Task: estimate the DFT-HSE06 result for Ti2MoZr6N3 (space group #12) (-3% uniaxial strain along [010], other dimensions held).
Answer: calculated VBM–CBM gap 0.00 eV

Task: estimate the DFT-PBEsol result for Hg2GeSiAs4 (space group I-4) (-2% uniaxial strain along [001]).
Answer: calculated VBM–CBM gap 0.00 eV

Task: estimate the DFT-PBEsol result for antiperovskite Mg3NAs (space group Pm-3m) (at 5 GPa).
Answer: calculated VBM–CBM gap 1.55 eV

Task: estimate the DFT-HSE06 result for BeCdSe2 (space group #8) (-1.5% biaxial strain in the (010) plane).
Answer: calculated VBM–CBM gap 2.66 eV